{"formula": "Pca2₁ HfO2 with 6.25% Gd on cation sites, compensated by vacancies on 1.56% of O sites", "case": "ε_biax = -2%, (001) film, one Hf30Gd2O63 SQS, monodomain, axes: 1 long, 3 along P (P = 0 in fluorite)", "xc": "r²SCAN", "remark": "not checked against measurements", "elastic constant C11 [GPa]": 436, "elastic constant C22 [GPa]": 401, "elastic constant C33 [GPa]": 422, "elastic constant C23 [GPa]": 147, "elastic constant C13 [GPa]": 138, "elastic constant C12 [GPa]": 190}
{"formula": "a-In–Ga–Zn–O with cation ratio In:Ga:Zn = 1:4:1", "case": "Ga atom (neighbours O at 1.82, 1.84 and 1.86 Å; nearest metal Ga at 2.94 Å; 1.88 Å from the defect) with the most spin in its sphere at an O vacancy (charge +1; the missing O was bonded to 1 In and 1 Ga; nearest metals Ga at 1.9 Å, In at 1.9 Å, Ga at 2.7 Å, Zn at 3.0 Å and Ga at 3.6 Å)", "xc": "HSE06 on r2SCAN geometries", "remark": "not checked against measurements; a learned potential made the glass; this method's Ga and In couplings were 30 to 70% too small in two measured radicals; the isotropic part lacks core polarization; this form is never the stable one in HSE06", "isotropic ⁶⁹Ga hyperfine coupling [MHz]": 1267, "principal ⁶⁹Ga hyperfine value (smallest in size) [MHz]": 1204, "principal ⁶⁹Ga hyperfine value (middle in size) [MHz]": 1206, "principal ⁶⁹Ga hyperfine value (largest in size) [MHz]": 1392}
{"formula": "AlMe3 adsorbed on α-cristobalite SiO2(101) with 4.9 single silanols per nm²", "case": "associative (non-dissociative) adsorption at 0.61 nm⁻²", "xc": "r2SCAN+rVV10", "remark": "this method missed its lab check", "adsorption energy (against half a free Al2Me6 molecule) [eV]": -0.58}
{"formula": "gas-phase dissociative electron attachment e⁻ + CF3CH2CHF2 → CHF2CH2⁻ (as loosely held pieces) + CF3", "case": "parent molecule: 1,1,1,3,3-pentafluoropropane", "xc": "ωB97M-V//ωB97X-D3(BJ)", "remark": "not checked against measurements", "thermochemical threshold energy at 0 K [eV]": 2.42}
{"formula": "monoclinic HfO2", "sg": "P21/c", "case": "Pd on Hf's site, net spin 1 μB at charge -1 and 0 μB at charge -2, in a metastable form at charge -2", "xc": "DD-r2SCAN + one-dimensional multiphonon theory with HSE06 coupling", "remark": "a lower electronic state was found; such values missed their lab check badly, and real capture can be far faster", "direct multiphonon capture cross-section at 300 K (electron capture at charge -1) [cm²]": 7.2e-24}
{"formula": "reaction Ru(dmbd)(CO)3* → Ru(dmbd)(CO)2* + CO* on Ru(0001)", "case": "dmbd: 2,3-dimethylbutadiene", "xc": "harmonic transition-state theory on rev-vdW-DF2", "remark": "this method missed its lab check on barriers", "log10 of the backward rate constant in s⁻¹ (300 °C, per site at unit coverages)": 6.1, "log10 of the reaction probability per collision from the gas (300 °C)": 0.0}
{"formula": "Ti adatom on free-standing 1L 1H-WS2 with one top-face S atom exchanged for O", "xc": "r2SCAN+rVV10", "remark": "not checked against measurements; assumes that the spin changes freely", "barrier to pass through the sheet from where it lands (from above) [eV]": 3.32, "barrier to pass through the sheet from where it lands (from below) [eV]": 2.46}
{"formula": "amorphous InGaZnO4 cooled from the melt at 3 K/ps", "case": "O atom (bonded to 3 In and 1 Ga; 2.72 Å from the defect) at an O vacancy holding one H (charge -1; as H on metal; the missing O was bonded to 1 In, 1 Ga and 2 Zn; nearest metals Ga at 1.2 Å, Ga at 1.7 Å, Ga at 2.8 Å, Zn at 3.0 Å and In at 3.3 Å)", "xc": "r²SCAN", "remark": "not checked against measurements; a learned potential made the glass; it may ionize in a larger cell; metals trap two of the electrons, and in HSE06 such forms are almost never as stable as charge +1; without the cell's charged background, about 0.2 eV higher per unit of positive charge; with the core hole its sign may differ", "initial-state O 1s binding-energy shift (relative to its element's mean in the defect-free film) [eV]": 0.31, "initial-state O 1s binding-energy shift (relative to the same atom without the defect) [eV]": 0.10}